Calculated properties

Formula  System  Method  Remark  Activation free energy at 25 °C (largest rise from the reactants or any earlier minimum) [kJ mol⁻¹]  log10 of the per-bond transition state theory rate in s⁻¹ at 25 °C in 1 M etchant
the aqueous cleavage of the Si-O bond of Si(OH)-O at a corner of the prism Si6O9, on the edge between its two triangles, whose other corners bear H (a cluster model of SiO2) by water (helped by H3PO4)  3 further explicit waters, etchant at 1 mol/L, associative path  PBE0-D3(BJ)/SMD//B3LYP-D4  this method missed its lab check  95.2  -3.9